compound; symmetry; case; functional; remark; result; measured
FeAg3; Pm-3m; -; DFT-r2SCAN; "not the ground state; doubtful: it includes the strain energy of another functional's geometry"; ΔHf 0.4 eV per atom; -
BiSbTe3; P2/m, #10; nanosheet, 1L; DFT (LDA); -; calculated band gap Eg 0.8 eV; -
ReSTe (001) surface; F-43m, #216; 10.2 Å thin film; SevenNet-0 (machine-learned potential); -; E_surf 0.3 J m⁻²; -
Sr2TiRuO6; I4/m, #87; neutral antisite Ti on the Sr sublattice (Ti_Sr), vs. pure elements, 30 atoms/cell; DFT-PBE; -; formation energy E_f 1.3 eV; -
rock-salt potassium fluoride (001) surface; -; 13.6 Å thin film; PBE+D3(BJ); doubtful: it includes the strain energy of another functional's geometry; E_surf 0.3 J m⁻²; -
ThCr2Si2-type BaRh2As2; I4/mmm; (101) surface, 11.5 Å film; DFT-r2SCAN; -; density of electronic states g(E) within roughly 0.2 eV on either side of the Fermi level 0.459 states/eV per atom; -
TaNb2WRu2; P4mm, #99; Ta-site vanadium, on 1 of 4 sublattice sites; DFT-PBEsol; -; density of electronic states g(E) within roughly 0.4 eV on either side of the Fermi level 0.904 states/eV per atom; -
cadmium oxide (CdO); P42/mnm, #136; (100)-oriented surface, 9.2 Å thin film; PBE+D3; -; calculated band gap Eg 0.5 eV; bulk CdO (Fm-3m): optical gap = 2.5 eV (direct)
CoNiAl5 (010) surface; Cm, #8; 7.0 Å thin film; DFT-PBEsol; -; calculated band gap Eg 0.0 eV; -
MgZnO2 (010) surface; Pmc21, #26; 5.6 Å thin film; r²SCAN+rVV10; -; E_surf 1.5 J m⁻²; -
In3AsSb2 (100) surface; I-4m2, #119; 6.8 Å thin film; DFT (LDA); -; IP 4.8 eV; -
BaTa3O6; Cm, #8; neutral missing Ta atom (v_Ta), supercell of 30 atoms; DFT-PBE; -; density of electronic states g(E) within roughly 0.4 eV on either side of the Fermi level 0.310 states/eV per atom; -